- theta-Al2O3 (C2/m): HSE06 computed band gap 6.57 eV [experimental value: band gap = 7.4 eV (θ)]